DFT-PBE predicts that the monoclinic TiHfSi4 (0 0 1) surface [P2/c, monoclinic] (6.3 Å film) has a density of states within about 0.2 eV of the Fermi level of 0.436 states/eV per atom.
PBE+D3(BJ) gives cadmium substituting for indium (next to 1 In and 3 Te) in trigonal GaIn3Te2Se2 [P3m1, trigonal] (1 in 12) (remark: doubtful) a net spin moment of the cell of 0.216 μB and a largest spin moment on one atom of 0.007 μB.
DFT-PBEsol predicts that a neutral calcium monovacancy in trigonal Al2CaCGe [P3m1, trigonal] (30-atom cell, from the pure elements) (remark: doubtful: it includes the strain energy of another functional's geometry) has a formation energy of 2.6 eV.
DFT-PBEsol gives the (11-20) surface of CdZnS2 [P3m1] (5.9 Å film) a mean distance to the nearest neighbour of 2.324 Å, a distance between the film's outermost nuclei of 4.389 Å and a shortest distance between two atoms of 2.241 Å.
DFT-r2SCAN predicts that indium substituting for tin in tetragonal SnGeO4 [I-4m2, tetragonal] (1 in 5) has a net spin moment of the cell of 1 μB and a largest spin moment on one atom of 0.152 μB.
DFT-PBEsol predicts that Zn4Sn3GeO12 [Cm] has a calculated band gap of 1.5 eV.
DFT-r2SCAN predicts that palladium substituting for nickel (6-fold site) in cubic Ni7Hf4Ge6 [Im-3m, cubic] (14.3% Pd) has a density of states within about 0.4 eV of the Fermi level of 0.703 states/eV per atom.
r2SCAN+D3(BJ)-ATM gives a free-standing 2D crystal of monoclinic WTaS4 [Cm, monoclinic] (1 layer) a density of states within about 0.2 eV of the Fermi level of 0.348 states/eV per atom.
DFT (LDA) gives tetragonal TaRbCs2O8 [I-42m, tetragonal] a bulk modulus of 40 GPa.
DFT-PBE gives the tetragonal Sn2Mn (1 0 1) surface [I4/mcm, tetragonal] (8.2 Å film) (remark: doubtful: it includes the strain energy of another functional's geometry) a surface energy of 0.6 J/m².
PBE+D3(BJ) predicts that the (110) surface of Mg3ZnO4 [P4/mmm] (4.3 Å film) has an electron affinity of 2.4 eV.
HSE06@PBE gives the (10-11) surface of C [R-3] (7.1 Å film, hydrogen-capped) a calculated smallest direct gap of 5.106 eV. In experiments on bulk C (diamond), the smallest direct gap is 7.3 eV (E0' transition).
MACE-MPA-0 (machine-learned potential) gives Pt3Se4Te2 [C2/m] (remark: without LO-TO splitting) a highest zone-center phonon of 196 cm⁻¹.
DFT-r2SCAN predicts that fcc Cu has a density of states within about 0.2 eV of the Fermi level of 0.282 states/eV per atom and a mean Fermi velocity of 11.54 10⁵ m/s.
DFT-PBEsol gives monoclinic GeSnSi2O8 [P2/m, monoclinic] a formation energy of -2.2 eV per atom.
PET-OMat-S (machine-learned potential) predicts that a neutral tin self-interstitial in monoclinic Sn4S5Se3 [Cm, monoclinic] (24-atom cell, from the pure elements) has a formation energy of 0.0 eV.
HSEsol gives trigonal GaIn2B3N3P3 [P31m, trigonal] a calculated band gap of 0.8 eV.
r2SCAN+rVV10 gives the monoclinic Cu3Ni2 (1 0 0) surface [C2/m, monoclinic] (10.8 Å film) (remark: doubtful) a density of states within about 0.2 eV of the Fermi level of 0.888 states/eV per atom.
DFT-PBE predicts that carbon substituting for nitrogen (next to 3 Al and 1 Ta) in rhombohedral Ta3Al3N8 [R-3m, rhombohedral] (1 in 16) has a lattice constant a of 6.028 Å, a lattice constant c of 14.88 Å, a mean distance from the doped site to its 4 nearest neighbours of 2.112 Å and a change in volume per atom of 0.919 %.
MACE-MPA-0 (machine-learned potential) gives monoclinic TiHfGeSi3 [C2, monoclinic] a lowest optical phonon at the zone centre (negative if imaginary) of 115.8 cm⁻¹.
DFT-PBE gives a neutral germanium monovacancy in cubic Si4Ge3C [P-43m, cubic] (32-atom cell, from the pure elements) a formation energy of 1.8 eV.
PW91 gives the tetragonal NiCoSi4 (1 0 1) surface [P4/mmm, tetragonal] (12.4 Å film) a work function of 5.0 eV.
MACE-MPA-0 (machine-learned potential) predicts that a neutral oxygen monovacancy (site 3 of 3) in monoclinic Ge3SiO8 [C2/m, monoclinic] (36-atom cell, from the pure elements) has a formation energy of 4.3 eV.
DFT (LDA) gives the monoclinic MoWSi4 (1 0 0) surface [C2/m, monoclinic] (15.6 Å film) a calculated band gap of 0.0 eV.
SevenNet-0 (machine-learned potential) gives orthorhombic Nb2VTiO8 [Immm, orthorhombic] a shear modulus (Hill average) of 57.60 GPa, a Young's modulus (Hill average) of 154.0 GPa, a highest zone-centre vibration of the computed cell of 643.4 cm⁻¹, an energy of mixing from VNbO4 and TiNbO4 in the Cmmm structure of -22.16 meV/atom, a Poisson's ratio (Hill average) of 0.337 and a longitudinal speed of sound in a polycrystal of 6.917 km/s.
MS2 predicts that the (11-20) surface of Sn2SSe [R-3m] (6.2 Å film) has a work function of 4.1 eV.
DFT-r2SCAN predicts that monoclinic Ge5Si3C2 [Cm, monoclinic] has a density of states within about 0.4 eV of the Fermi level of 0.064 states/eV per atom.
DFT-PBE gives orthorhombic Sn4La2NaKO12 [Pmm2, orthorhombic] an electron effective mass of 0.20 electron masses.
DFT-r2SCAN gives monoclinic NbTaScYO8 [P2, monoclinic] a mean distance from Ta to its 6 nearest neighbours of 2.008 Å and a mean distance from Nb to its 6 nearest neighbours of 2.018 Å.
r2SCAN+D3(BJ) gives hexagonal GaInS2 [P-6m2, hexagonal] a calculated widest gap near the Fermi level of 1.557 eV and a calculated gap between filled and empty levels of 1.557 eV.
BLYP gives the rocksalt MgS (0 0 1) surface (12.9 Å film) a surface energy of 0.3 J/m².
DFT (LDA) gives PdNb2O3S3 [Cm] a density of states within about 0.2 eV of the Fermi level of 0.129 states/eV per atom.